Computed values

[PET-MAD-S 1.6 (machine-learned potential)] Hf2InB2 (space group Cmmm) (remark: doubtful: it relaxed to a cell whose proportions differ from the given one's by over 8%): bulk modulus = 116 GPa
[DFT-PBEsol] BaPbCdO2Cl2 (space group #8): bulk modulus = 38 GPa
[DFT-r2SCAN] Zr3Te (space group Pm-3n): bulk modulus = 104 GPa
[SG4] SrPdO3 (space group #182): bulk modulus = 96 GPa
[DFT-PBEsol] ordered InP0.4As0.6 (space group #5): bulk modulus = 60 GPa
[DFT-PBEsol] Ta7NbMo4 (space group I4/mmm): bulk modulus = 228 GPa
[SOGGA11] SbScO3 (space group #160): bulk modulus = 54 GPa
[PET-OMAD-S (machine-learned potential)] CsGaAsH (space group P3m1): bulk modulus = 32 GPa
[DFT (LDA)] In4PTe3 (space group Pm-3m): bulk modulus = 59 GPa
[DFT-PBEsol] MgZnSi (space group #189): bulk modulus = 74 GPa
[MACE-MPA-0 (machine-learned potential)] Cr2FePd2 (space group #63) (remark: doubtful: it relaxed to a cell whose proportions differ from the given one's by over 8%): bulk modulus = 126 GPa
[SevenNet-0 (machine-learned potential)] Ta2V4CN2 (space group #5): bulk modulus = 227 GPa
[DFT-PBEsol] Cu8Co (space group I4/mmm): bulk modulus = 173 GPa
[PET-OMAD-S (machine-learned potential)] Na3In3Se2S4 (space group C2/m): bulk modulus = 45 GPa
[DFT-PBEsol] Cu2B2S3Se (space group C2): bulk modulus = 121 GPa
[PET-OMAD-S (machine-learned potential)] TiAu2In (space group Fm-3m): bulk modulus = 133 GPa
[DFT-PBEsol] stannite-type Cu2HgGeTe4: bulk modulus = 54 GPa
[DFT (LDA)] InGa3P2Sb2 (space group #160): bulk modulus = 63 GPa
[DFT-r2SCAN] anticotunnite Mg2Ge: bulk modulus = 58 GPa [lab value: Mg2Ge (Fm-3m): bulk modulus 54.6 GPa (Voigt average from measured stiffnesses)]
[PET-MAD-S 1.6 (machine-learned potential)] Ga2Al2PN3 (space group #160): bulk modulus = 160 GPa
[MACE-MPA-0 (machine-learned potential)] CsKO (space group #160) (remark: doubtful: it relaxed to a cell whose proportions differ from the given one's by over 8%): bulk modulus = 8 GPa
[DFT-PBEsol] V10CoNi (space group #12): bulk modulus = 212 GPa
[PET-OMat-S (machine-learned potential)] ScTiW (space group #74): bulk modulus = 105 GPa
[DFT-PBEsol] BaSrNi2O6 (space group #225) (remark: doubtful): bulk modulus = 156 GPa